* Tb(CH3ON)2(HCO2)3 (C2, monoclinic): r²SCAN mean Bader atomic volume of nitrogen 16.9 Å^3, mean Bader atomic volume of hydrogen 4.7 Å^3, mean Bader atomic volume of terbium 13.5 Å^3, mean Bader atomic volume of carbon 6.3 Å^3, mean Bader atomic volume of oxygen 15.7 Å^3
* PrAuSn (P63mc): r²SCAN (remark: metallic, and in good metals electrons carry most of the heat) bulk/shear modulus ratio 1.91, speed of longitudinal sound waves 3.70 km/s, vt 2.05 km/s, mean sound speed 2.29 km/s, TD 231 K, minimum lattice contribution to the thermal conductivity 0.50 W/mK
* Ta11Nb5 (Pm): r²SCAN DOS at EF with SOC 1.29 per eV per atom, cohesive energy with SOC 7.15 eV atom⁻¹
* Bi3SbO7 (P-1, triclinic): r2SCAN shifted to the HSE06 gap direct optical absorption onset E_onset at 1 μm⁻¹ 3.83 eV, calculated offset of the absorption onset above the band gap 0.31 eV, direct optical absorption onset E_onset at 10 μm⁻¹ 4.27 eV, direct absorption coefficient at 589 nm 0.00 per μm, limiting efficiency of a 0.5-micrometre-thick solar cell based on the direct absorption spectrum 0.3 %